DFT results

| formula | symmetry | theory | remark | electron effective mass [m_0] |
|---|---|---|---|---|
| Ca2SrTi2O7 | I4/mmm | BEEF-vdW | - | 0.65 |
| Ba2Mg2TeSe3 | Pm | TASK | doubtful | 0.58 |
| AlLaSe2 | No. 4 | rMS-RPBEl | - | 0.52 |
| Cd7MgSSe7 | No. 156 | mBEEF | - | 0.14 |